Computed values

Calculations on BiGeS₄ [C2/m] with r²SCAN+rVV10 yield a magnetic moment of 0.0 μB/atom. Calculations on Ca5CAs2 [R-3m] with DFT-r2SCAN yield a magnetic moment of 0.0 μB/atom. With r²SCAN+rVV10, we obtain for Cs₂Te (cesium telluride) [P6₃/mmc] a magnetic moment of 0.0 μB/atom. With DFT-r2SCAN, we obtain for TiMn2Pd2 [Immm] a magnetic moment of 0.0 μB/atom. With DFT-r2SCAN, we obtain for Mn₂MoC₂ [Cmcm] a magnetic moment of 0.0 μB/atom. Calculations on ZnMg₂P₂ [P3m1] with DFT-r2SCAN yield a magnetic moment of 0.0 μB/atom. With DFT-r2SCAN, we obtain for Mn₄VNb [F4̄3m] a magnetic moment of 0.0 μB/atom. Calculations on SrAg5Bi3 [P21/m] with DFT-r2SCAN yield a magnetic moment of 0.0 μB/atom. With r²SCANh, we obtain for Sr8Se5S2 [I4/mmm] a magnetic moment of 0.0 μB/atom. Calculations on GaScCuO₄ [R3m] with r²SCAN+U (remark: the magnetic order is undecided) yield a magnetic moment of 0.1 μB/atom. Calculations on LaW2As5 [Pm] with r²SCAN+rVV10 yield a magnetic moment of 0.0 μB/atom. Calculations on Zn₂OS [I4̄2d] with r²SCAN+rVV10 yield a magnetic moment of 0.0 μB/atom.